Simulation summary

PET-OMAD-S (machine-learned potential) run on SrCaPt3Zn (R3m), pressure: 5 GPa finished: softest optical mode frequency at q = 0 (negative if unstable) = 79.95 cm-1
GGA-PBEsol run on MgY2N (P63/mmc) finished: average volume per atom = 21.5 Å^3/atom
GGA-PBEsol run on SrNiSiN (P4/nmm) finished: density of states within about 0.2 eV of the Fermi energy = 0.347 states/eV per atom, Hill shear modulus = 52.29 GPa, isotropic Young's modulus in the Voigt–Reuss–Hill (VRH) scheme = 135.7 GPa, elastic stiffness coefficient c11 = 157.4 GPa, elastic stiffness coefficient c12 = 84.59 GPa, elastic stiffness coefficient c13 = 80.19 GPa
HSE run on Fr4BiAsP4 (Fmm2) finished: average volume per atom = 42.2 Å^3/atom
GGA-PBEsol run on ordered Sc0.2In0.4Ga0.4N (R3m) (remark: doubtful) finished: total (electronic + ionic) dielectric constant = 13.1
PET-OMat-S (machine-learned potential) run on Ta10VCr (C2/m) (remark: without LO-TO splitting) finished: highest-frequency Γ mode without LO–TO splitting = 208 cm-1
optB88-vdW run on ZrAuIn (P63mc) (remark: doubtful: it includes the strain energy of another functional's geometry) finished: E − E(F-43m) = 54.46 meV per atom
LDA run on VWS3Se (P3m1) finished: magnetic moment = 0.05 μ_B/atom
HSE run on CuGa3Sb2Te2 (P-4m2) finished: me* = 0.05 m0
SevenNet-0 (machine-learned potential) run on SrCuGe3 (I4mm), cell parameters taken from SrPtGe3 (remark: without LO-TO splitting) finished: highest-frequency Γ mode without LO–TO splitting = 152 cm-1
SCAN run on FeCo3B2 (Fmm2) (remark: doubtful: it includes the strain energy of another functional's geometry) finished: formation energy per atom = -0.26 eV atom⁻¹
PET-MAD-S 1.6 (machine-learned potential) run on thortveitite-type indium pyrosilicate, +1% uniaxial deformation along [001] finished: softest optical mode frequency at q = 0 (negative if unstable) = 107.7 cm-1
PBEsol+DMFT run on CrB-type nickel monoboride, applied [100]–[010] shear of +6.75% finished: max. long-lived d moment (PM state) = 0.025 μ_B, maximum instantaneous local moment of a d shell = 1.054 μ_B, quasiparticle mass renormalization = 1.163
r2SCAN+D3(BJ)-ATM run on R-diniobium pentoxide finished: softest optical mode frequency at q = 0 (negative if unstable) = 124.5 cm-1, ε∞ (isotropic average) = 4.735, static refractive index n(0) averaged over directions = 2.176; vs lab value: Nb2O5 (B, C2/c): refractive index = 2.64 (at 632.8 nm)
GGA-PBEsol run on BaPb3S4 (Cmmm) (remark: doubtful) finished: orientationally averaged effective hole mass (harmonic average) = 0.143 m0
GGA-PBEsol run on Na4BaSb2 (R-3m) finished: elastic stiffness coefficient c13 = 11.93 GPa, elastic stiffness coefficient c33 = 37.33 GPa, elastic stiffness coefficient c44 = 12.85 GPa, polycrystalline Poisson's ratio ν (Hill average) = 0.235, longitudinal wave velocity of the polycrystalline aggregate = 3.513 km s⁻¹, vt (polycrystal) = 2.067 km s⁻¹
HSE run on Hf2SiC (P63/mmc) finished: softest optical mode frequency at q = 0 (negative if unstable) = 64.79 cm-1
r2SCAN+D3(BJ) run on Zn5Cu4 (I4/mmm), pressure: 16 GPa finished: average volume per atom = 11.2 Å^3/atom
LDA run on ordered Cd0.25Zn0.75Se0.25Te0.75 (R3m), pressure: 4 GPa finished: calculated electronic band gap = 0.86 eV
r²SCAN run on SnPbAuBr7 (P1) (remark: doubtful) finished: total (electronic + ionic) dielectric constant = 20.8
LDA run on Bi3AsS6 (R3m) finished: average volume per atom = 23.0 Å^3/atom
DSH run on Rb2PbSe2O8 (R-3m), cell parameters taken from K2PbSe2O8 finished: calculated electronic band gap = 7.06 eV
GGA-PBEsol run on MgRh2Si (P4/mmm) finished: density of states within about 0.2 eV of the Fermi energy = 0.367 states/eV per atom, average vF = 4.888 10⁵ m/s, Hill shear modulus = 71.07 GPa, isotropic Young's modulus in the Voigt–Reuss–Hill (VRH) scheme = 185.5 GPa, elastic stiffness coefficient c11 = 333.5 GPa, elastic stiffness coefficient c12 = 94.38 GPa
rVV10 run on ZrSHCl (R3m) finished: formation energy per atom = -1.46 eV atom⁻¹